Simulation summary

Calculations on a C dangling bond (backed by three Si, a C adatom over a second-layer C) with N in place of the C near the interface of SiO2 on the polar faces of 4H-SiC (0.4 Å inside the amorphous SiO2 layer from interface 1, which it forms with the Si face ((0001)) of 4H-SiC) with HSE06 (remark: one site in one model; this method missed its lab check) yield a thermodynamic charge-state transition energy (+2/+1) measured from the valence band top of 4H-SiC of 0.67 eV.

Calculations on CH3CH2CH2CH2* → CH3CH2CH2CH* + H* on N/Ti-terminated TiN(100) with rev-vdW-DF2 yield a C-H separation at the saddle point for the dissociating bond of 1.84 Å, a magnitude of the imaginary vibrational wavenumber at the saddle point, slab kept rigid of 584 cm⁻¹, a net QTAIM charge on the adsorbate in the transition state of -0.13 e and a ZPE(TS) − ZPE(reactant state) of -0.10 eV.

Calculations on monolayer SnTe in the SnS structure (at +4% strain along the zigzag axis with the other axis held, uniform polarization reversal at fixed lattice) with r²SCAN+rVV10 (remark: not checked against measurements; rough) yield a barrier out of a deeper well on the path of 17 meV per 4-atom cell.

With PBEsol, we obtain for a single Mo adatom on Ru(0001) with Ge in a quarter of its top layer (remark: the same calculation in r2SCAN+rVV10 missed its lab check on metal adatoms; the added element's arrangement is assumed) an adatom binding energy relative to the free atom (negative = bound) of -5.553 eV.

With rev-vdW-DF2, we obtain for an ordered monolayer of the thiol C8H18S (R-SH → RS* + H*, R = octyl, H* on a surface anion) on clean monoclinic HfO2(-111) (4.58 molecules/nm², 2 per cell) (remark: not checked against measurements; protons moved, so the layer isn't quite the equation's product) a grafting energy per molecule from the vapour onto the ungrafted surface (favourable when negative) of -1.73 eV and an area-normalized reaction energy with respect to the uncoated substrate and the vapor (negative values favorable) of -7.9 eV/nm².

Calculations on a H-for-F substitution (H_F) in rhombohedral YOF (growth conditions chosen to minimise the dopant's formation energy, chemical potentials of -0.75 eV (H) and -5.88 eV (F) referenced to the elements) with r²SCAN with HSE06 band edges (remark: not checked against measurements) yield an E_form at the VBM (q = +2) of -5.99 eV, an E_form at the VBM (q = 0) of 0.10 eV, an E_form at the VBM (q = -1) of 6.19 eV, an E_form at the VBM (q = -2) of 12.47 eV and a defect formation energy at mid-gap of 0.10 eV.

Calculations on Sc-substituted wurtzite GaN (16.7% of all cation sites) with neighboring c-plane cation layers filled one by one (free of stress, Ga40Sc8N48 per cell, easiest unconstrained route found for 180° polarization switching in 48 formula units) with r²SCAN+rVV10 yield a saddle-point volume per cation site of 24.13 Å3, an axial ratio c/a at the transition state of 1.643 and a computed E_g (at the transition state) of 2.41 eV.

With PBEsol, we obtain for Mg segregated to the Σ3(110) twist grain boundary of bcc Mo (1 solute atom per 0.84 nm²) (remark: only its sign in r2SCAN was checked against measurements) a solute-induced change in the work of separation per solute atom in the Rice-Wang model, lowest-energy site on either fracture surface (negative = embrittling) of -1.40 eV.

Calculations on an O atom (bonded to 2 In and 1 Ga; to 3 In and 1 Ga without the defect; 1.84 Å from the defect) at interstitial H (charge -1; as a hydroxyl; nearest metals In at 2.5 Å, Zn at 2.6 Å, In at 2.6 Å, Ga at 2.8 Å and Zn at 2.8 Å) in amorphous InGaZnO4 (cooled at 3 K/ps) with r2SCAN (remark: not checked against measurements; a learned potential made the glass; it may ionize in a larger cell; metals trap two of the electrons, and in HSE06 such forms are almost never as stable as charge +1; without the cell's charged background, about 0.2 eV higher per unit of positive charge; with the core hole its sign may differ) yield an O 1s binding energy shift in the initial-state approximation, relative to the O mean in the pristine film of -0.11 eV and a defect-induced initial-state shift in the O 1s binding energy of the same atom of -0.32 eV.

With LAK on r²SCAN geometries, we obtain for an O atom (bonded to 2 In and 1 Ga; to 3 In and 1 Ga without the defect; 3.08 Å from the defect) at an O vacancy holding one H (charge +1; as H on metal; the missing O was bonded to 3 In and 1 Zn; nearest metals In at 2.1 Å, In at 2.2 Å, Zn at 2.4 Å, In at 2.8 Å and In at 3.4 Å) in amorphous In-Ga-Zn oxide (In:Ga:Zn = 10:1:1) (remark: such values missed their lab check; a learned potential made the glass) a ¹⁷O NMR quadrupolar coupling parameter C_Q of 4.11 MHz.

With harmonic transition-state theory on rev-vdW-DF2, we obtain for the reaction NbF2* → NbF* + F* on Si-terminated NbSi2(10-12) (remark: this method missed its lab check on barriers; the saddle has no imaginary mode on a rigid slab) a log10 of the backward rate constant in site⁻¹ s⁻¹ at 300 °C and unit coverages of 5.7.

Calculations on wurtzite ZnO doped with 33.3% Mg on the cation sites (σ = 0, single SQS configuration, Zn32Mg16O48) with r2SCAN (remark: not checked against measurements) yield a static relative permittivity ε_r normal to c at constant strain of 7.34 and a c-axis static dielectric constant, strain-clamped of 8.32.

Calculations on an O atom (bonded to 3 In and 1 Ga; 3.69 Å from the defect) at interstitial H (charge +1; as a hydroxyl; nearest metals Ga at 2.5 Å, In at 2.7 Å, In at 3.0 Å, In at 3.3 Å and Zn at 3.5 Å) in In-Ga-Zn oxide (amorphous, 2:1:1 metal atomic ratio) with LAK on r²SCAN geometries (remark: such values missed their lab check; a learned potential made the glass) yield a ¹⁷O NMR quadrupolar coupling parameter C_Q of -3.03 MHz.

With r²SCAN+rVV10//rev-vdW-DF2, we obtain for the cleavage of adsorbed SiClF into adsorbed SiCl and one F adatom on the Si-terminated (021) face of TiSi2 in the C49 structure (lattice constants ordered a < c < b) (remark: not checked against measurements) a reaction energy with each species adsorbed separately of -0.17 eV.

Calculations on Al substituting for Ni at the coincidence interface of NiAl(110) with two sheets of graphene (one antisite defect per 1.04 nm², 9:20 surface-cell match, 30° rotation, graphene strains of 0.8% and -1.2%) with rev-vdW-DF2 (remark: not checked against measurements; an idealized interface, with no sites tried inside the graphene) yield an impurity segregation energy at the most favourable site with respect to a substitutional lattice site in bulk NiAl (negative = exothermic) of -1.25 eV.

Calculations on polar orthorhombic (Pca21) ZrO2 with Ge on 3.12% of the cation sites (stress-free, one quasi-random Zr31GeO64 cell, uniform polarization reversal through the tetragonal structure) with PBEsol (remark: not checked against measurements) yield a polarization switching barrier of 23.8 meV per formula unit, a relative energy of the reversed state (initial state = 0, dopants not redistributed) of 0.2 meV per formula unit and a spontaneous polarization P_s (half the switched charge along c) of 50.0 μC/cm².